Simulation summary

The Ba-S pair (Ba_Hf–S_O) in monoclinic hafnia (P21/c) (charge -1, spin 1/2, on the O site with 3 Hf at a mean 2.08 Å, about C1 symmetry, nucleus: Hf with 6 O at 2.00 to 2.22 Å and 1 S at 2.51 Å, 2.51 Å from the atom with the most spin) was studied in r2SCAN on HSE06 geometries (remark: this charge is never the stable one; the isotropic part lacks core polarization), where its ¹⁷⁷Hf isotropic hyperfine parameter a_iso equals -12.1 MHz and its ¹⁷⁷Hf anisotropic hyperfine parameter b (A∥ = a + 2b) equals 0.81 MHz.